DFT results

baddeleyite (zirconium oxide), vacancy–Ca defect pair (V$_{O}$–Ca$_{Zr}$), charge +1, spin 1/2, on the O site with 3 Zr at a mean 2.09 Å, about C1 symmetry, nucleus: Zr with 7 O at 2.03 to 2.27 Å, 2.15 Å from the atom with the most spin by PBEsol on HSE06 geometries (remark: this charge is never the stable one) => ⁹¹Zr quadrupole coupling constant C$_{Q}$ -13.6 MHz, spin density integrated over the atom's Voronoi cell -0.012 electrons
ordered Hf$_{0.5}$Zr$_{0.5}$O$_{2}$ (space group Pc), W–Sr defect pair (W$_{Hf}$–Sr$_{Hf}$), polar orthorhombic phase, Hf and Zr in alternate (001) planes, charge -2, spin 1, about C1 symmetry, nucleus: Zr with 7 O at 2.04 to 2.25 Å, 3.43 Å from the atom with the most spin by HSE06 (remark: not checked against measurements) => ⁹¹Zr quadrupole coupling constant C$_{Q}$ 18.7 MHz, EFG asymmetry parameter η 0.72